Simulation summary

GeSi₅ (space group P2/c, #13), +1% biaxial strain in the (001) plane | HSE06 | longest distance from Ge to its first shell of neighbours: 2.410 Å | strain normal to the (001) plane: -0.734 %
Y₂CuGe₆ (yttrium copper germanide) (space group Amm2, #38), -1% uniaxial strain along [010] | r²SCAN | longest distance from Ge to its first shell of neighbours: 2.502 Å | mean transverse strain: 0.241 %
Sn₂Si₄C₅Ge (space group Pmm2, #25) | r²SCAN | longest distance from Ge to its first shell of neighbours: 2.445 Å
Hf4Ti2SiGe3 (space group Amm2) | r²SCAN | longest distance from Ge to its first shell of neighbours: 2.835 Å
orthorhombic Cu2GeSe3 (space group Imm2), +0.75% uniaxial strain along [010] | r²SCAN | longest distance from Ge to its first shell of neighbours: 2.506 Å | mean transverse strain: -0.225 %
Ge₅Si₃C₆ (space group Cm, #8), +1% biaxial strain in the (001) plane | r²SCAN | longest distance from Ge to its first shell of neighbours: 2.076 Å | strain normal to the (001) plane: -0.704 %
TiPtGe₂ (titanium platinum germanide) (space group Pmc2₁, #26), -1.5% uniaxial strain along [010] | PBEsol | longest distance from Ge to its first shell of neighbours: 2.897 Å | mean transverse strain: 0.705 %
TiPdGe (titanium palladium germanide) (space group Pnma, #62), -1.5% biaxial strain in the (100) plane | r²SCAN | longest distance from Ge to its first shell of neighbours: 2.785 Å | strain normal to the (100) plane: 1.542 %
Sc6SnGeS4 (space group C2/m), -1% uniaxial strain along [010] | r²SCAN | longest distance from Ge to its first shell of neighbours: 2.753 Å | mean transverse strain: 0.283 %
SnGeSi₄C₄ (space group Cm, #8), -3.6% biaxial strain in the (010) plane | r²SCAN | longest distance from Ge to its first shell of neighbours: 2.251 Å | strain normal to the (010) plane: 2.411 %
Y₃Ge₇ (yttrium germanide) (space group Cmmm, #65), +2.4% biaxial strain in the (001) plane | r²SCAN | longest distance from Ge to its first shell of neighbours: 3.129 Å | strain normal to the (001) plane: -2.081 %
La₃Ru₂Ge₃ (lanthanum ruthenium germanide) (space group C2/m, #12), +1% biaxial strain in the (010) plane | r²SCAN | longest distance from Ge to its first shell of neighbours: 3.783 Å | strain normal to the (010) plane: -0.324 %
Cs₃AuGe₄ (cesium gold germanide) (space group Pmmn, #59), -1.2% biaxial strain in the (001) plane | r²SCAN | longest distance from Ge to its first shell of neighbours: 2.738 Å | strain normal to the (001) plane: 0.325 %
NiGe (nickel germanide) (space group C2/m, #12), +1% biaxial strain in the (001) plane | r²SCAN | longest distance from Ge to its first shell of neighbours: 2.515 Å | strain normal to the (001) plane: -0.795 %
wurtzite-stannite Cu2HgGeS4 (space group Pmn21), at 12 GPa | HSE06 | longest distance from Ge to its first shell of neighbours: 2.174 Å | change in volume: -11.76 %
Ni4V2Ge5 (space group Ibam), +1% uniaxial strain along [100] | r²SCAN | longest distance from Ge to its first shell of neighbours: 2.649 Å | mean transverse strain: -0.283 %
Hg₃GeO₄ (space group P1, #1), -1.5% biaxial strain in the (100) plane | r²SCAN+D3(BJ) | longest distance from Ge to its first shell of neighbours: 1.779 Å | strain normal to the (100) plane: 1.415 %
GaYAg₂GeO₆ (space group C2, #5), at 1.5 GPa | HSE06 | longest distance from Ge to its first shell of neighbours: 1.957 Å | change in volume: -1.521 %
Pt5NiGe3 (space group Amm2), at 12 GPa | r²SCAN | longest distance from Ge to its first shell of neighbours: 2.870 Å | change in volume: -5.357 %
LaPtAlGe (space group Cmcm), -1% uniaxial strain along [010] | r²SCAN | longest distance from Ge to its first shell of neighbours: 2.569 Å | mean transverse strain: 0.403 %
Ni₂Co₂Ti₃ZrGe₄ (space group Pm, #6), at 6 GPa | r²SCAN | longest distance from Ge to its first shell of neighbours: 2.728 Å | change in volume: -3.221 %
Ge4SeTe3 (space group Pm), at 4 GPa | HSE06 | longest distance from Ge to its first shell of neighbours: 3.229 Å | change in volume: -8.795 %
MnGeO₂ (space group Cmc2₁, #36), +2% biaxial strain in the (010) plane | r²SCAN+rVV10 | longest distance from Ge to its first shell of neighbours: 1.917 Å | strain normal to the (010) plane: -2.059 %
Zr₃Ni₄Ge₄ (zirconium nickel germanide) (space group Immm, #71), +1.2% biaxial strain in the (001) plane | r²SCAN | longest distance from Ge to its first shell of neighbours: 2.889 Å | strain normal to the (001) plane: -0.712 %